Simulation summary

fluorinated monoclinic HfO2(001), with 7.6 bridging F per nm², surface O atom (bonded to 2 Hf, and to C of the adsorbate; 0.1 Å below the adsorbate-free surface's top heavy atom) beside intact adsorbed hexafluoroacetylacetone (enol), coverage 0.95 per nm² | PBEsol ΔSCF on r²SCAN+rVV10 geometries (remark: its lab check passed, but had no case like this; one of several forms of this termination; the surface is metastable, as it has a lower form; at best metastable, as a reacted form is lower) | EB(O 1s) (adsorbate-free surface E_vac = 0, calibrated to one experimental line): 537.97 eV | O 1s binding energy shift relative to the substrate peak: 1.46 eV